Calculated properties

r²SCAN run on Na2AgPoF (P4/mmm, No. 123) (remark: doubtful: the cell and its end members may not have kept one structure) finished: energy of mixing from Na3PoF and Ag3PoF in the Pm-3m structure = -31.42 meV/atom